Simulation summary

According to PET-OMAD-S (machine-learned potential), D03 TaW3 has a V/N of 16.1 Å³/atom.